Computed values

When the (110) surface of Be2SnSiP4 in I-4 (ending in P over BeSi, from the bulk band edges) is calculated with DFT (r2SCAN), the ionization energy is 5.7 eV.
When H_i in CsErSe3Zn in Cmcm (Δμ at the growth limit of lowest defect ΔH_f) is calculated with r2SCAN+rVV10 with HSE06 band edges, the formation energy with Fermi level at valence band top (charge +1) is 0.58 eV, the formation energy with Fermi level at valence band top (charge 0) is 2.69 eV and the formation energy with Fermi level at valence band top (charge -1) is 3.94 eV.
When the FeLu6Sb2 (11-20) surface in P-62m (terminated by 2 Lu, with FeSb2 beneath) is calculated with DFT (r2SCAN), the work function is 3.2 eV.
When the antiperovskite Mn3NPd (1 1 0) surface in Pm-3m (terminated by a half layer of Mn, with MnPdN beneath) is calculated with DFT (r2SCAN), the tensile surface stress averaged over directions is 0.9 N/m.